Within r²SCAN on r²SCAN+rVV10 geometries, a surface Ti atom (bonded to 5 N, and to Ga of the adsorbate; 0.1 Å below the adsorbate-free surface's top heavy atom) beside the adsorbed product of the step GaEt3 → GaEt2* + Et* on clean TiN(100) slab (adsorbate coverage of 0.86 per nm²) (remark: the product may have lower forms) is found to have a net Bader charge of the titanium atom in the ground state of 1.70 e and a QTAIM charge of Ti in the presence of the core hole, including the hole's charge of 1.33 e.